Simulation summary

r2SCAN+U predicts that rhombohedral Eu$_2$SeI$_2$ in R$\bar{3}$m has an avg. spin mag. moment per Eu (own + induced) of 6.97 μ_B. DFT-r2SCAN gives SmCo3B2 in P6/mmm (remark: 4f levels left out) a computed band gap of 0.00 eV. DFT-r2SCAN gives rhombohedral Ba$_7$EuIr$_2$O$_{12}$ in R32 an energy above the hull (EAH) of 8 meV atom⁻¹, a cohesive energy E$_c$ of 5.40 eV/atom, a density ρ of 7.52 g/cm³ and a formation energy with SOC of -2.470 eV/atom. DFT-r2SCAN predicts that orthorhombic Mn$_5$Si$_3$ in Cmmm has a Mn-3d N(E$_F$) per eV per Mn atom of 0.74 and a Si-3p N(E$_F$) per eV per Si atom of 0.15.